Simulation summary

* Fe$_{2}$GaMn (I4/mmm), (001)-plane biaxial strain: +1.5%: WC electronic density of states near the Fermi level (within about 0.4 eV) 0.842 states/eV per atom, highest spin moment of any atom 2.230 Bohr magnetons
* Al$_{4}$C$_{6}$Ta$_{3}$ (R$\bar{3}$m), in the Al$_{4}$Hf$_{3}$C$_{6}$ lattice: PBE+rVV10L electronic density of states near the Fermi level (within about 0.4 eV) 0.221 states/eV per atom
* P$_{6}$Ta$_{5}$ (P6$_{3}$/mcm): PBEsol electronic density of states near the Fermi level (within about 0.4 eV) 0.395 states/eV per atom
* Cu4GaAsO8 (I-4m2): AM05 electronic density of states near the Fermi level (within about 0.4 eV) 0.388 states/eV per atom, spin polarization near the Fermi level -3.77 %, highest spin moment of any atom 0.445 Bohr magnetons